the trigonal Al₂Ti₄N₃ (011̄5) surface (#164) was studied in r2SCAN, where its specific surface energy equals 1.49 J/m2.
Within r2SCAN, the (10-10) surface of SrZr2N3 (P63/mmc) is found to have a specific surface energy of 1.32 J/m2.